According to MACE-MPA-0 (machine-learned potential), CdBeSSe (No. 156) (-2.25% equibiaxial strain in (0001)) has a strain energy of 5.523 meV/atom and an average in-plane stress (tensile positive) of -1.830 GPa.
According to PBEsol, PtS (P42/mmc) (+1% uniaxial strain along [001], other dimensions held) has a strain energy of 1.568 meV/atom and a uniaxial stress (tension positive) of 3.232 GPa.